crystal & symmetry & system & method & longest Zn bond length in the first coordination shell [angstrom] & mean strain normal to the load axis [%] \\
\hline
Zn₆S₅Te & #8 & +1% uniaxial strain along [010] & HSE06 & 2.597 & -0.285 \\